First-principles data

DFT (PBEsol) predicts that MgZnSi2P4 (I-4) (carriers: holes, per-atom: 0.1) has a superconducting T_c at 0.1 holes/atom of 10.8 K, a critical temperature for superconductivity in anisotropic theory under p-type doping of 0.1 holes per atom of 12.1 K, an EPC constant λ for p-type doping of 0.1 holes/atom of 0.86 and a ħω_log at a doping level of 0.1 holes per atom of 18.3 meV. DFT (PBEsol) predicts that CdAlSbTe (R3m) (carriers: holes, per-atom: 0.1) has a superconducting T_c at 0.1 holes/atom of 0.0 K, a critical temperature for superconductivity in anisotropic theory under p-type doping of 0.1 holes per atom of 0.0 K, an EPC constant λ for p-type doping of 0.1 holes/atom of 0.33 and a ħω_log at a doping level of 0.1 holes per atom of 9.5 meV. DFT (PBEsol) predicts that ordered Hg0.25Zn0.75Se (P-43m) (carriers: holes, per-atom: 0.1) has a superconducting T_c at 0.1 holes/atom of 0.0 K, a critical temperature for superconductivity in anisotropic theory under p-type doping of 0.1 holes per atom of 0.0 K, an EPC constant λ for p-type doping of 0.1 holes/atom of 0.24 and a ħω_log at a doping level of 0.1 holes per atom of 8.9 meV. DFT (PBEsol) predicts that Ba2ZnSb2 (Ibam) (carriers: holes, per-atom: 0.1) has a superconducting T_c at 0.1 holes/atom of 0.0 K, a critical temperature for superconductivity in anisotropic theory under p-type doping of 0.1 holes per atom of 0.0 K, an EPC constant λ for p-type doping of 0.1 holes/atom of 0.17 and a ħω_log at a doping level of 0.1 holes per atom of 8.8 meV. DFT (PBEsol) predicts that BiCuPdS3 (P2_12_12_1) (carriers: holes, per-atom: 0.1) has a superconducting T_c at 0.1 holes/atom of 1.0 K, a critical temperature for superconductivity in anisotropic theory under p-type doping of 0.1 holes per atom of 1.1 K, an EPC constant λ for p-type doping of 0.1 holes/atom of 0.47 and a ħω_log at a doping level of 0.1 holes per atom of 11.4 meV. DFT (PBEsol) gives CuZn2GaS4 (I-42m) (carriers: holes, per-atom: 0.1) a superconducting T_c at 0.1 holes/atom of 0.0 K, a critical temperature for superconductivity in anisotropic theory under p-type doping of 0.1 holes per atom of 0.0 K, an EPC constant λ for p-type doping of 0.1 holes/atom of 0.19 and a ħω_log at a doping level of 0.1 holes per atom of 15.3 meV. DFT (PBEsol) gives RbLaCdTe3 (Cmcm) (carriers: holes, per-atom: 0.1) a superconducting T_c at 0.1 holes/atom of 0.2 K, a critical temperature for superconductivity in anisotropic theory under p-type doping of 0.1 holes per atom of 0.2 K, an EPC constant λ for p-type doping of 0.1 holes/atom of 0.40 and a ħω_log at a doping level of 0.1 holes per atom of 4.5 meV. DFT (PBEsol) predicts that AgHg2AlTe4 (I-42m) (carriers: holes, per-atom: 0.1) has a superconducting T_c at 0.1 holes/atom of 0.1 K, a critical temperature for superconductivity in anisotropic theory under p-type doping of 0.1 holes per atom of 0.1 K, an EPC constant λ for p-type doping of 0.1 holes/atom of 0.37 and a ħω_log at a doping level of 0.1 holes per atom of 6.4 meV.